Computed values

## LiSr2AgO4 in P4/mmm, neutral O(i), 32-atom host supercell, chemical potentials taken from the elemental phases
r2SCAN+D3(BJ)-ATM results
E_form: 0.80 eV

## YTa2N4 in Cmcm, neutral C(i), 42-atom host supercell, chemical potentials taken from the elemental phases
MACE-MPA-0 (machine-learned potential) results
E_form: 3.23 eV

## KCd4As3 in R-3m, neutral As(Cd) (4-fold site), 32-atom host supercell, chemical potentials taken from the elemental phases
LAK results
remark: doubtful: it includes the strain energy of another functional's geometry
E_form: 1.91 eV

## Mg4Pt2Ag in R-3m, neutral Ag interstitial, 28-atom cell, from the pure elements
DFT-PBEsol results
E_form: -0.20 eV

## Pt9CuZn2 in P4/mmm, neutral Cu(Pt) (site 1 of 4), 48-atom host supercell, chemical potentials taken from the elemental phases
rev-vdW-DF2 results
remark: doubtful: it includes the strain energy of another functional's geometry
E_form: 0.12 eV

## MgFe3C in Pm-3m, neutral V(Mg), 35-atom host supercell, chemical potentials taken from the elemental phases
MS1 results
remark: doubtful: it includes the strain energy of another functional's geometry
E_form: 2.20 eV

## Rh6In3B2Sn2 in P-62m, neutral In(Sn), 26-atom host supercell, chemical potentials taken from the elemental phases
PET-OMAD-S (machine-learned potential) results
E_form: 0.41 eV

## CdZn2STe2 in C222, neutral Cu(i), 24-atom host supercell, chemical potentials taken from the elemental phases
DFT-r2SCAN results
E_form: 1.25 eV

## HfTa3C4 in I4/mmm, neutral V(Hf), 32-atom host supercell, chemical potentials taken from the elemental phases
MACE-MPA-0 (machine-learned potential) results
E_form: 5.66 eV

## Pd2NiSe4 in Imma, neutral V(Ni), 28-atom host supercell, chemical potentials taken from the elemental phases
optPBE-vdW results
remark: doubtful: it includes the strain energy of another functional's geometry
E_form: 1.59 eV

## BaCaPt2Ga2 in P-3m1, neutral Ca vacancy, 24-atom cell, from the pure elements
DFT-PBEsol results
E_form: 2.53 eV

## TlZnCl3 in C2/m, neutral V(Tl), 30-atom host supercell, chemical potentials taken from the elemental phases
DFT-r2SCAN results
remark: doubtful: it includes the strain energy of another functional's geometry
E_form: 3.14 eV

## CaPt3B in P-6m2, neutral O interstitial, 30-atom cell, from the pure elements
MACE-MPA-0 (machine-learned potential) results
E_form: -1.18 eV

## MgPd2Ga in P6_3/mmc, neutral V(Mg), 32-atom host supercell, chemical potentials taken from the elemental phases
DFT-r2SCAN results
E_form: 2.41 eV

## Mg3Ag4Al in R-3m, neutral Mg(Ag) (8-fold site), 32-atom host supercell, chemical potentials taken from the elemental phases
DFT-PBEsol results
E_form: 0.71 eV

## Ca2Ag3Ga4Al in P-4m2, neutral Ag vacancy (5-fold site), 30-atom cell, from the pure elements
DFT (LDA) results
remark: doubtful: it includes the strain energy of another functional's geometry
E_form: 1.15 eV